At the TASK level, O interstitial near the amorphous SiO₂/amorphous InGaZnO₄ interface (0.4 Å into the amorphous InGaZnO4 from interface 2, bonded to 1 O + 1 Si at charge +1, bonded to 1 Si + 1 Zn at charge -2) (remark: one site in one model; the glass itself may hold the carrier; the defect moves or rebonds away from this site; not converged with the cell's size; the same calculation in HSE06 missed its lab check) shows an E(0/-2) − EV, with EV of amorphous InGaZnO₄ of 0.60 eV.